{"formula": "La3RhAu", "case": "(110) film, about 12 Å thick (on the ordered crystal's own axes), with Y for the outermost La", "xc": "DFT-r2SCAN", "electronic DOS in a window of about ±0.2 eV centered on the Fermi energy [states/eV per atom]": 0.998}
{"formula": "Ta5Co", "sg": "Cmmm", "case": "(010) surface, 19.9 Å film", "xc": "BEEF-vdW", "electronic DOS in a window of about ±0.2 eV centered on the Fermi energy [states/eV per atom]": 1.021}
{"formula": "Au3Sb2", "sg": "R-3m", "case": "(11-20) surface, 5.9 Å film", "xc": "rev-vdW-DF2", "electronic DOS in a window of about ±0.2 eV centered on the Fermi energy [states/eV per atom]": 0.493}
{"formula": "RhPt4", "case": "thin (110)-oriented layer, ~9 Å thick ({210} of the parent cubic lattice), outermost Pt replaced by Co", "xc": "HLE17", "electronic DOS in a window of about ±0.2 eV centered on the Fermi energy [states/eV per atom]": 0.998, "spin polarization near E_F [%]": -38.01, "highest spin moment of any atom [μ_B]": 2.171}